Relaxed structures from a DFT study of Zr(NEtMe)4 adsorbed on hydroxylated rutile SnO2(110), with 4.7 terminal OH and 4.7 bridging OH per nm²

They can include metastable forms and reference structures, such as a clean host or a free molecule. Learned potentials proposed many of the starting structures, and made any amorphous part.

A slab (C12H64N4O144Sn64Zr), relaxed in r2SCAN+rVV10 with the first 120 atoms held:
289
Lattice="14.4465 0 0 -6.2327 11.8843 0 0 0 39" pbc="T T F"
H 0.838 0.036 5
H 3.671 1.522 5
H 6.503 3.007 5
H 9.336 4.493 5
H -2.278 5.978 5
H 0.554 7.464 5
H 3.387 8.949 5
H 6.22 10.435 5
O 3.061 0.913 5.441
O 5.893 2.398 5.441
O 8.726 3.884 5.441
O 11.559 5.369 5.441
O -0.056 6.855 5.441
O 2.777 8.341 5.441
O 5.61 9.826 5.441
O 8.442 11.312 5.441
H 6.735 0.909 5.69
H 9.567 2.395 5.69
H 12.4 3.88 5.69
H 0.786 5.366 5.69
H 3.618 6.851 5.69
H 6.451 8.337 5.69
H 9.283 9.822 5.69
H -2.331 11.308 5.69
O 7.166 0.102 6.104
O 9.998 1.588 6.104
O 12.831 3.073 6.104
O 1.217 4.559 6.104
O 4.049 6.045 6.104
O 6.882 7.53 6.104
O 9.714 9.016 6.104
O -1.9 10.501 6.104
O 12.438 0.378 7.237
O 0.824 1.863 7.237
O 3.657 3.349 7.237
O 6.489 4.834 7.237
O 9.322 6.32 7.237
O -2.292 7.805 7.237
O 0.54 9.291 7.237
O 3.373 10.776 7.237
Sn 2.862 1.425 7.388
Sn 5.695 2.911 7.388
Sn 8.527 4.396 7.388
Sn 11.36 5.882 7.388
Sn -0.254 7.367 7.388
Sn 2.579 8.853 7.388
Sn 5.411 10.338 7.388
Sn -6.203 11.824 7.388
Sn 8.659 0.7 7.462
Sn 11.492 2.186 7.462
Sn -0.122 3.671 7.462
Sn 2.71 5.157 7.462
Sn 5.543 6.643 7.462
Sn 8.376 8.128 7.462
Sn -3.239 9.614 7.462
Sn -0.406 11.099 7.462
O 4.888 1.021 7.633
O 7.72 2.507 7.633
O 10.553 3.992 7.633
O -1.061 5.478 7.633
O 1.771 6.963 7.633
O 4.604 8.449 7.633
O 7.436 9.934 7.633
O -4.178 11.42 7.633
O 10.134 1.334 8.742
O 12.967 2.819 8.742
O 1.353 4.305 8.742
O 4.185 5.79 8.742
O 7.018 7.276 8.742
O -4.596 8.761 8.742
O -1.764 10.247 8.742
O 1.069 11.732 8.742
O -0.041 0.077 9.446
O 2.792 1.563 9.446
O 5.624 3.049 9.446
O 8.457 4.534 9.446
O -3.157 6.02 9.446
O -0.325 7.505 9.446
O 2.508 8.991 9.446
O 5.34 10.476 9.446
O 5.207 0.401 10.71
Sn 1.419 0.737 10.744
O 8.039 1.887 10.71
Sn 4.252 2.223 10.744
O 10.872 3.372 10.71
Sn 7.084 3.708 10.744
O -0.742 4.858 10.71
Sn 9.917 5.194 10.744
O 2.09 6.343 10.71
Sn -1.697 6.679 10.744
O 4.923 7.829 10.71
Sn 1.135 8.165 10.744
O 7.755 9.314 10.71
Sn 3.968 9.65 10.744
O -3.859 10.8 10.71
Sn 6.8 11.136 10.744
Sn 10.062 1.473 10.799
Sn -1.552 2.958 10.799
Sn 1.28 4.444 10.799
Sn 4.113 5.929 10.799
Sn 6.946 7.415 10.799
Sn -4.668 8.9 10.799
Sn -1.836 10.386 10.799
Sn 0.997 11.871 10.799
O 12.08 1.068 10.854
O 0.466 2.554 10.854
O 3.299 4.039 10.854
O 6.131 5.525 10.854
O 8.964 7.01 10.854
O -2.65 8.496 10.854
O 0.182 9.981 10.854
O 3.015 11.467 10.854
O 2.861 1.431 12.051
O 5.694 2.916 12.051
O 8.526 4.402 12.051
O -3.088 5.887 12.051
O -0.255 7.373 12.051
O 2.577 8.858 12.051
O 5.41 10.344 12.051
O -6.204 11.829 12.051
O 7.194 0.055 12.848
O 10.023 1.541 12.848
O 12.852 3.032 12.843
O 1.237 4.525 12.841
O 4.07 6.012 12.844
O 6.906 7.498 12.843
O 9.737 8.976 12.845
O -1.868 10.458 12.847
O 12.418 0.427 14.048
O 3.633 3.399 14.029
O 6.469 4.887 14.027
O -2.316 7.854 14.043
O 3.352 10.823 14.046
Sn -0.009 0.024 14.093
Sn 2.83 1.509 14.105
O 0.81 1.913 14.053
Sn 5.655 2.991 14.095
Sn -0.151 3.729 14.144
Sn 8.479 4.473 14.108
Sn 2.684 5.213 14.15
Sn 11.314 5.963 14.095
O 9.295 6.365 14.057
Sn 5.517 6.699 14.149
Sn -0.298 7.448 14.094
Sn 2.539 8.932 14.095
O 0.52 9.338 14.051
Sn -3.265 9.672 14.144
Sn 5.37 10.421 14.095
Sn 8.626 0.752 14.157
O 4.847 1.087 14.173
Sn 11.46 2.242 14.152
O 7.682 2.573 14.173
O 10.504 4.062 14.189
O -1.11 5.549 14.184
O 1.726 7.035 14.189
Sn 8.347 8.187 14.151
O 4.562 8.522 14.188
O 7.394 10.01 14.188
Sn -0.425 11.159 14.161
O -4.218 11.494 14.189
O -1.521 2.9 15.442
O 1.301 4.393 15.441
O 4.142 5.878 15.447
O 6.973 7.37 15.446
O -4.637 8.85 15.449
O -1.808 10.336 15.448
O 10.084 1.409 15.454
O 1.025 11.827 15.479
O -0.069 0.153 16.149
O 5.598 3.108 16.119
O -0.376 7.581 16.15
O 2.467 9.077 16.15
O 2.796 1.637 16.169
O 8.387 4.575 16.175
O 11.239 6.1 16.151
O 5.299 10.559 16.154
O 10.826 3.439 17.228
O 5.188 0.457 17.346
O -0.788 4.927 17.265
O 2.046 6.418 17.264
O 4.874 7.901 17.275
O 7.718 9.386 17.27
O -3.893 10.868 17.28
Sn 1.405 0.802 17.416
O 7.999 1.927 17.372
Sn 9.873 5.236 17.419
Sn -1.734 6.727 17.43
Sn 1.106 8.212 17.416
Sn 3.943 9.702 17.427
Sn 6.783 11.192 17.426
Sn 10.031 1.544 17.502
Sn 4.269 2.304 17.48
Sn 12.851 3.036 17.495
Sn 7.011 3.743 17.491
Sn 1.235 4.527 17.496
Sn 4.078 5.996 17.506
Sn 6.904 7.5 17.503
Sn -4.705 8.975 17.506
Sn -1.872 10.455 17.49
Sn 7.192 0.066 17.568
O 12.07 1.107 17.636
O 3.247 4.097 17.634
O 6.116 5.604 17.65
O 0.442 2.602 17.652
O 8.941 7.055 17.656
O -2.669 8.537 17.662
O 0.166 10.015 17.651
O 2.996 11.504 17.714
O 2.866 1.388 18.799
O 5.668 2.967 18.752
O 8.566 4.357 18.812
O 11.374 5.837 18.785
O -0.235 7.326 18.787
O 2.604 8.797 18.781
O 5.442 10.306 18.79
O -6.171 11.793 18.785
H 3.284 0.578 19.193
H 9.011 3.552 19.203
H 11.808 5.024 19.186
H 0.197 6.518 19.197
H 3.037 7.984 19.185
H 5.873 9.496 19.198
H -5.739 10.989 19.196
O 9.954 2.101 19.434
O -1.837 3.521 19.447
O 1.04 5.029 19.458
O 3.854 6.496 19.467
O 6.7 8.007 19.464
O -4.897 9.472 19.462
O -2.047 10.92 19.462
O 6.952 0.157 19.657
H 11.895 2.955 19.783
H -0.116 11.542 19.762
H 0.423 4.423 19.891
H 3.186 5.913 19.858
H 6.065 7.402 19.876
H 8.923 8.869 19.887
H -2.639 10.292 19.901
H 9.668 1.407 20.066
H 6.008 2.415 20.372
H 1.187 9.702 20.537
H 3.297 10.059 20.682
H -0.473 9.186 20.759
H 4.509 0.728 20.983
H 3.77 2.341 20.987
H 7.709 4.325 21.138
H 5.067 11.788 21.13
H 5.17 4.266 21.158
C 0.436 9.483 21.292
N 5.857 2.306 21.398
C 4.509 1.7 21.477
C 3.795 10.134 21.649
H 4.623 9.422 21.651
N 9.467 0.65 21.838
H 10.875 2.233 21.755
Zr 7.383 0.553 21.895
C 5.774 3.71 21.885
H 0.788 8.611 21.865
C 4.3 11.54 21.88
C 7.123 4.367 22.059
H -2.174 9.111 22.123
H 9.243 2.733 22.162
N 0.22 10.624 22.171
H -2.572 10.831 22.235
C 9.976 1.938 22.309
H 6.992 5.421 22.307
H 3.085 9.837 22.426
H 4.216 1.56 22.518
H 5.228 3.712 22.83
C -2.138 9.987 22.774
H 7.683 3.897 22.87
H 4.803 11.599 22.86
C -0.717 10.3 23.24
H 10.235 1.906 23.375
H -2.773 9.776 23.638
H -0.338 9.433 23.806
N 7.263 1.099 23.905
H -0.746 11.138 23.939
H 5.399 2.067 24.02
H 9.188 0.347 24.242
C 6.232 1.781 24.656
C 8.296 0.603 24.818
H 1.497 10.404 24.957
H 6.618 2.696 25.132
H 5.815 1.158 25.46
H 8.586 1.41 25.511
C 1.666 11.25 25.623
H 0.76 11.408 26.21
H 2.467 10.985 26.318

A slab (C12H64N4O144Sn64Zr), relaxed in r2SCAN+rVV10 with the first 120 atoms held:
289
Lattice="14.4465 0 0 -6.2327 11.8843 0 0 0 39" pbc="T T F"
H 0.838 0.036 5
H 3.671 1.522 5
H 6.503 3.007 5
H 9.336 4.493 5
H -2.278 5.978 5
H 0.554 7.464 5
H 3.387 8.949 5
H 6.22 10.435 5
O 3.061 0.913 5.441
O 5.893 2.398 5.441
O 8.726 3.884 5.441
O 11.559 5.369 5.441
O -0.056 6.855 5.441
O 2.777 8.341 5.441
O 5.61 9.826 5.441
O 8.442 11.312 5.441
H 6.735 0.909 5.69
H 9.567 2.395 5.69
H 12.4 3.88 5.69
H 0.786 5.366 5.69
H 3.618 6.851 5.69
H 6.451 8.337 5.69
H 9.283 9.822 5.69
H -2.331 11.308 5.69
O 7.166 0.102 6.104
O 9.998 1.588 6.104
O 12.831 3.073 6.104
O 1.217 4.559 6.104
O 4.049 6.045 6.104
O 6.882 7.53 6.104
O 9.714 9.016 6.104
O -1.9 10.501 6.104
O 12.438 0.378 7.237
O 0.824 1.863 7.237
O 3.657 3.349 7.237
O 6.489 4.834 7.237
O 9.322 6.32 7.237
O -2.292 7.805 7.237
O 0.54 9.291 7.237
O 3.373 10.776 7.237
Sn 2.862 1.425 7.388
Sn 5.695 2.911 7.388
Sn 8.527 4.396 7.388
Sn 11.36 5.882 7.388
Sn -0.254 7.367 7.388
Sn 2.579 8.853 7.388
Sn 5.411 10.338 7.388
Sn -6.203 11.824 7.388
Sn 8.659 0.7 7.462
Sn 11.492 2.186 7.462
Sn -0.122 3.671 7.462
Sn 2.71 5.157 7.462
Sn 5.543 6.643 7.462
Sn 8.376 8.128 7.462
Sn -3.239 9.614 7.462
Sn -0.406 11.099 7.462
O 4.888 1.021 7.633
O 7.72 2.507 7.633
O 10.553 3.992 7.633
O -1.061 5.478 7.633
O 1.771 6.963 7.633
O 4.604 8.449 7.633
O 7.436 9.934 7.633
O -4.178 11.42 7.633
O 10.134 1.334 8.742
O 12.967 2.819 8.742
O 1.353 4.305 8.742
O 4.185 5.79 8.742
O 7.018 7.276 8.742
O -4.596 8.761 8.742
O -1.764 10.247 8.742
O 1.069 11.732 8.742
O -0.041 0.077 9.446
O 2.792 1.563 9.446
O 5.624 3.049 9.446
O 8.457 4.534 9.446
O -3.157 6.02 9.446
O -0.325 7.505 9.446
O 2.508 8.991 9.446
O 5.34 10.476 9.446
O 5.207 0.401 10.71
Sn 1.419 0.737 10.744
O 8.039 1.887 10.71
Sn 4.252 2.223 10.744
O 10.872 3.372 10.71
Sn 7.084 3.708 10.744
O -0.742 4.858 10.71
Sn 9.917 5.194 10.744
O 2.09 6.343 10.71
Sn -1.697 6.679 10.744
O 4.923 7.829 10.71
Sn 1.135 8.165 10.744
O 7.755 9.314 10.71
Sn 3.968 9.65 10.744
O -3.859 10.8 10.71
Sn 6.8 11.136 10.744
Sn 10.062 1.473 10.799
Sn -1.552 2.958 10.799
Sn 1.28 4.444 10.799
Sn 4.113 5.929 10.799
Sn 6.946 7.415 10.799
Sn -4.668 8.9 10.799
Sn -1.836 10.386 10.799
Sn 0.997 11.871 10.799
O 12.08 1.068 10.854
O 0.466 2.554 10.854
O 3.299 4.039 10.854
O 6.131 5.525 10.854
O 8.964 7.01 10.854
O -2.65 8.496 10.854
O 0.182 9.981 10.854
O 3.015 11.467 10.854
O 2.861 1.431 12.051
O 5.694 2.916 12.051
O 8.526 4.402 12.051
O -3.088 5.887 12.051
O -0.255 7.373 12.051
O 2.577 8.858 12.051
O 5.41 10.344 12.051
O -6.204 11.829 12.051
O 12.849 3.031 12.847
O 1.235 4.525 12.842
O 4.068 6.012 12.842
O 6.905 7.5 12.842
O 9.737 8.976 12.843
O -1.867 10.459 12.845
O 7.197 0.057 12.851
O 10.024 1.54 12.852
O 3.631 3.398 14.029
O 6.469 4.888 14.023
O -2.316 7.854 14.042
O 3.351 10.823 14.047
Sn -0.009 0.025 14.094
O 12.417 0.427 14.05
Sn 2.829 1.508 14.104
O 0.808 1.913 14.051
Sn 5.655 2.991 14.091
Sn -0.154 3.727 14.145
Sn 8.479 4.473 14.106
Sn 2.681 5.211 14.149
Sn 11.314 5.962 14.095
O 9.295 6.365 14.055
Sn 5.516 6.698 14.145
Sn -0.297 7.448 14.095
Sn 2.538 8.933 14.095
O 0.52 9.339 14.052
Sn -3.265 9.672 14.14
Sn 5.37 10.421 14.094
Sn 8.629 0.754 14.166
O 4.846 1.087 14.172
Sn 11.456 2.24 14.161
O 7.682 2.574 14.174
O 10.505 4.063 14.191
O -1.11 5.549 14.185
O 1.726 7.035 14.19
Sn 8.348 8.187 14.15
O 4.561 8.521 14.187
O 7.394 10.01 14.19
Sn -0.423 11.161 14.16
O -4.219 11.493 14.188
O 12.925 2.897 15.449
O 1.3 4.394 15.442
O 4.141 5.876 15.444
O 6.973 7.367 15.441
O -4.633 8.85 15.447
O -1.808 10.333 15.442
O 10.081 1.413 15.472
O 1.026 11.826 15.483
O 5.599 3.111 16.112
O -0.069 0.16 16.15
O 2.788 1.637 16.168
O 8.39 4.573 16.17
O 11.239 6.1 16.151
O -0.374 7.58 16.151
O 2.467 9.077 16.152
O 5.296 10.565 16.15
O 10.826 3.437 17.24
O 5.185 0.458 17.321
O -0.79 4.925 17.265
O 2.047 6.419 17.268
O 4.874 7.898 17.267
O 7.721 9.383 17.258
O -3.893 10.869 17.283
Sn 1.406 0.803 17.425
O 7.997 1.923 17.395
Sn 9.873 5.238 17.419
Sn -1.733 6.727 17.429
Sn 1.107 8.213 17.421
Sn 3.945 9.7 17.424
Sn 6.786 11.19 17.419
Sn 10.027 1.549 17.535
Sn 4.265 2.304 17.467
Sn 12.85 3.034 17.504
Sn 7.012 3.744 17.483
Sn 1.234 4.527 17.497
Sn 4.078 5.996 17.503
Sn 6.906 7.498 17.493
Sn -4.704 8.975 17.505
Sn -1.873 10.457 17.481
Sn 7.184 0.063 17.574
O 3.245 4.098 17.632
O 6.115 5.603 17.645
O 8.942 7.056 17.649
O 0.162 10.011 17.644
O 12.064 1.104 17.66
O 0.442 2.602 17.659
O -2.667 8.54 17.667
O 2.993 11.504 17.724
O 5.664 2.961 18.733
O 2.874 1.394 18.803
O 8.557 4.371 18.803
O 11.373 5.84 18.785
O -0.234 7.321 18.787
O 2.608 8.804 18.791
O 5.467 10.271 18.768
O -6.171 11.789 18.785
H 3.3 0.585 19.194
H 9.011 3.57 19.198
H -2.638 5.029 19.187
H 0.199 6.512 19.195
H 3.041 7.989 19.189
H 5.902 9.456 19.172
H -5.74 10.982 19.195
O -2.02 10.959 19.449
O 9.943 2.148 19.471
O -1.829 3.53 19.454
O 1.035 5.028 19.459
O 3.87 6.5 19.464
O 6.704 7.999 19.457
O -4.908 9.47 19.46
O 6.879 0.122 19.661
H -0.209 11.525 19.726
H 11.906 2.971 19.808
H 0.41 4.424 19.885
H 3.216 5.911 19.869
H 6.064 7.398 19.866
H 8.907 8.867 19.878
H -2.561 10.319 19.931
H 9.562 1.517 20.121
H 6.002 2.359 20.305
H 3.022 10.814 20.255
H 4.597 11.509 20.566
H -0.449 9.078 20.689
H 1.222 9.604 20.721
H 5.935 4.398 20.825
H 3.849 2.755 21.043
C 3.675 11.173 21.055
H 4.282 1.048 21.221
H 8.338 3.532 21.245
N 5.923 2.368 21.344
H 4.455 9.194 21.427
C 0.359 9.398 21.356
C 4.497 2.057 21.581
N 9.263 0.438 21.691
C 6.235 3.784 21.683
Zr 7.194 0.481 21.902
H 11.03 1.569 21.915
H -2.367 9.082 21.852
C 7.7 3.984 22.008
H 7.944 5.047 22.038
H 0.616 8.544 22.001
C 3.995 10.011 21.99
H -2.822 10.791 21.995
N 0.004 10.562 22.153
C 10.194 1.19 22.52
H 5.611 4.089 22.525
H 3.085 9.625 22.457
C -2.409 9.934 22.533
H 4.275 2.102 22.648
H 4.692 10.299 22.779
H 9.697 2.047 22.978
H 7.95 3.537 22.971
C -1.04 10.267 23.125
H 10.621 0.584 23.328
H -3.107 9.676 23.332
H -0.719 9.419 23.753
H -1.145 11.131 23.786
N 7.006 1.134 23.864
H 5.788 2.827 24.033
H 2.19 11.482 24.032
C 7.912 0.322 24.682
C 6.333 2.127 24.662
H 8.705 0.968 25.092
H 7.046 2.712 25.266
H 5.608 1.69 25.362
H 0.256 10.765 25.478
C 1.036 11.437 25.834
H 1.795 10.839 26.342
H 6.833 0.226 26.573

A slab (C12H64N4O144Sn64Zr), relaxed in r2SCAN+rVV10 with the first 120 atoms held:
289
Lattice="14.4465 0 0 -6.2327 11.8843 0 0 0 39" pbc="T T F"
H 0.838 0.036 5
H 3.671 1.522 5
H 6.503 3.007 5
H 9.336 4.493 5
H -2.278 5.978 5
H 0.554 7.464 5
H 3.387 8.949 5
H 6.22 10.435 5
O 3.061 0.913 5.441
O 5.893 2.398 5.441
O 8.726 3.884 5.441
O 11.559 5.369 5.441
O -0.056 6.855 5.441
O 2.777 8.341 5.441
O 5.61 9.826 5.441
O 8.442 11.312 5.441
H 6.735 0.909 5.69
H 9.567 2.395 5.69
H 12.4 3.88 5.69
H 0.786 5.366 5.69
H 3.618 6.851 5.69
H 6.451 8.337 5.69
H 9.283 9.822 5.69
H -2.331 11.308 5.69
O 7.166 0.102 6.104
O 9.998 1.588 6.104
O 12.831 3.073 6.104
O 1.217 4.559 6.104
O 4.049 6.045 6.104
O 6.882 7.53 6.104
O 9.714 9.016 6.104
O -1.9 10.501 6.104
O 12.438 0.378 7.237
O 0.824 1.863 7.237
O 3.657 3.349 7.237
O 6.489 4.834 7.237
O 9.322 6.32 7.237
O -2.292 7.805 7.237
O 0.54 9.291 7.237
O 3.373 10.776 7.237
Sn 2.862 1.425 7.388
Sn 5.695 2.911 7.388
Sn 8.527 4.396 7.388
Sn 11.36 5.882 7.388
Sn -0.254 7.367 7.388
Sn 2.579 8.853 7.388
Sn 5.411 10.338 7.388
Sn -6.203 11.824 7.388
Sn 8.659 0.7 7.462
Sn 11.492 2.186 7.462
Sn -0.122 3.671 7.462
Sn 2.71 5.157 7.462
Sn 5.543 6.643 7.462
Sn 8.376 8.128 7.462
Sn -3.239 9.614 7.462
Sn -0.406 11.099 7.462
O 4.888 1.021 7.633
O 7.72 2.507 7.633
O 10.553 3.992 7.633
O -1.061 5.478 7.633
O 1.771 6.963 7.633
O 4.604 8.449 7.633
O 7.436 9.934 7.633
O -4.178 11.42 7.633
O 10.134 1.334 8.742
O 12.967 2.819 8.742
O 1.353 4.305 8.742
O 4.185 5.79 8.742
O 7.018 7.276 8.742
O -4.596 8.761 8.742
O -1.764 10.247 8.742
O 1.069 11.732 8.742
O -0.041 0.077 9.446
O 2.792 1.563 9.446
O 5.624 3.049 9.446
O 8.457 4.534 9.446
O -3.157 6.02 9.446
O -0.325 7.505 9.446
O 2.508 8.991 9.446
O 5.34 10.476 9.446
O 5.207 0.401 10.71
Sn 1.419 0.737 10.744
O 8.039 1.887 10.71
Sn 4.252 2.223 10.744
O 10.872 3.372 10.71
Sn 7.084 3.708 10.744
O -0.742 4.858 10.71
Sn 9.917 5.194 10.744
O 2.09 6.343 10.71
Sn -1.697 6.679 10.744
O 4.923 7.829 10.71
Sn 1.135 8.165 10.744
O 7.755 9.314 10.71
Sn 3.968 9.65 10.744
O -3.859 10.8 10.71
Sn 6.8 11.136 10.744
Sn 10.062 1.473 10.799
Sn -1.552 2.958 10.799
Sn 1.28 4.444 10.799
Sn 4.113 5.929 10.799
Sn 6.946 7.415 10.799
Sn -4.668 8.9 10.799
Sn -1.836 10.386 10.799
Sn 0.997 11.871 10.799
O 12.08 1.068 10.854
O 0.466 2.554 10.854
O 3.299 4.039 10.854
O 6.131 5.525 10.854
O 8.964 7.01 10.854
O -2.65 8.496 10.854
O 0.182 9.981 10.854
O 3.015 11.467 10.854
O 2.861 1.431 12.051
O 5.694 2.916 12.051
O 8.526 4.402 12.051
O -3.088 5.887 12.051
O -0.255 7.373 12.051
O 2.577 8.858 12.051
O 5.41 10.344 12.051
O -6.204 11.829 12.051
O 7.184 0.068 12.842
O 10.018 1.555 12.842
O -1.592 3.043 12.842
O 1.24 4.52 12.843
O 4.082 6.002 12.845
O -1.881 10.458 12.847
O 6.913 7.484 12.851
O 9.74 8.967 12.852
O 12.418 0.431 14.023
O 3.634 3.397 14.042
O 9.301 6.367 14.048
O -2.313 7.855 14.05
O 3.348 10.825 14.028
Sn 14.429 0.016 14.105
Sn 8.631 0.755 14.149
Sn 2.817 1.506 14.094
O 0.798 1.909 14.054
Sn 11.465 2.241 14.146
Sn 5.652 2.991 14.094
Sn -0.149 3.73 14.149
Sn 8.488 4.476 14.095
O 6.469 4.882 14.051
Sn 2.685 5.216 14.141
Sn -3.127 5.964 14.094
Sn -0.292 7.453 14.095
Sn 2.545 8.936 14.105
O 0.525 9.341 14.052
Sn 5.372 10.419 14.091
Sn -0.437 11.155 14.146
O 4.839 1.092 14.185
O 7.676 2.579 14.189
O 10.511 4.065 14.187
O -1.103 5.554 14.189
Sn 5.525 6.703 14.161
O 1.73 7.037 14.189
Sn 8.345 8.181 14.166
O 4.562 8.514 14.172
Sn -3.274 9.668 14.16
O 7.398 10.001 14.174
O -4.225 11.491 14.191
O 10.091 1.419 15.445
O -1.524 2.911 15.441
O 1.315 4.393 15.447
O 4.141 5.876 15.444
O -1.805 10.324 15.45
O 1.017 11.82 15.442
O 6.974 7.37 15.483
O 9.798 8.842 15.471
O 2.743 1.641 16.149
O 5.577 3.122 16.149
O 5.316 10.538 16.112
O 14.341 0.116 16.169
O 8.417 4.621 16.152
O -3.2 6.109 16.151
O -0.353 7.589 16.152
O 2.507 9.065 16.17
O -3.903 10.865 17.246
O 5.161 0.467 17.264
O 7.998 1.961 17.267
O 10.824 3.443 17.266
O -0.777 4.929 17.261
O 2.056 6.412 17.282
O 4.899 7.881 17.327
Sn 1.376 0.782 17.418
Sn 4.218 2.269 17.426
Sn 7.059 3.755 17.419
Sn 9.895 5.245 17.423
Sn -1.712 6.736 17.422
Sn 1.124 8.231 17.426
O 7.713 9.35 17.391
Sn 7.185 0.069 17.497
Sn 10.029 1.54 17.503
Sn -1.592 3.043 17.494
Sn 1.244 4.519 17.503
Sn 4.075 5.997 17.485
Sn -4.705 8.978 17.534
Sn 3.985 9.73 17.469
Sn -1.878 10.462 17.504
Sn 6.731 11.173 17.481
O 12.066 1.147 17.643
O 0.444 2.6 17.648
O 6.111 5.551 17.642
Sn 6.9 7.489 17.573
O 2.965 11.525 17.635
O 3.281 4.08 17.661
O 8.942 7.05 17.72
O -2.668 8.534 17.666
O 0.16 10.029 17.659
O 5.39 10.383 18.733
O 2.877 1.385 18.783
O 5.718 2.859 18.782
O 8.56 4.349 18.789
O -3.034 5.821 18.772
O -0.22 7.335 18.787
O 2.593 8.826 18.806
O -6.169 11.802 18.799
H 3.312 0.575 19.188
H 6.15 2.049 19.191
H 8.994 3.537 19.191
H -2.598 5.005 19.172
H 0.21 6.528 19.197
H 3.014 8.018 19.202
H -5.717 10.999 19.198
O 6.984 0.57 19.459
O 9.82 2.046 19.463
O -1.796 3.547 19.456
O 1.049 5.015 19.459
O 3.913 6.476 19.459
O -4.808 9.579 19.473
O -2.102 10.96 19.455
H 5.742 7.05 19.716
O 6.592 7.54 19.656
H -2.799 10.393 19.822
H 9.166 1.459 19.87
H 12.009 2.949 19.866
H 0.423 4.411 19.883
H 3.334 5.845 19.91
H 0.123 11.852 19.882
H 9.227 8.955 20.105
H 9.04 6.434 20.233
H 5.821 9.782 20.314
H 7.153 5.183 20.608
H 10.547 7.247 20.594
H 5.521 4.522 20.679
H 4.033 10.788 20.761
H 12.655 0.021 20.941
C 9.656 6.805 21.057
H 3.764 8.243 21.224
H 7.757 10.785 21.245
C 6.353 4.896 21.292
H 10.67 4.923 21.328
N 5.841 9.9 21.349
C 6.743 11.054 21.549
C 4.423 10.263 21.638
N 8.908 7.859 21.747
H 6.727 4.056 21.893
C 10.079 5.624 21.924
Zr 6.845 7.852 21.93
H 2.53 9.273 21.939
C 3.594 9.036 21.958
H -3.931 9.211 21.979
N 5.942 6.023 22.11
H 3.889 5.598 22.245
H 9.21 5.089 22.311
H 4.403 10.969 22.471
C 9.765 8.686 22.586
H 6.761 11.344 22.599
H 10.695 5.935 22.77
C 4.759 5.743 22.909
H 3.844 8.642 22.944
H 9.173 9.431 23.12
H 4.956 3.598 23.258
H -4.14 8.099 23.339
H 4.544 6.625 23.519
C 4.869 4.525 23.825
H 5.577 10.202 23.82
H 7.686 5.732 23.944
N 6.617 8.368 23.957
H 3.972 4.45 24.443
H 5.733 4.606 24.487
H 8.961 6.844 24.456
C 5.921 9.487 24.559
C 8.01 6.396 24.745
C 6.973 7.46 25.053
H 5.038 9.156 25.131
H 6.566 10.027 25.27
H 6.057 6.976 25.437
H 8.18 5.789 25.637
H 7.351 8.068 25.89
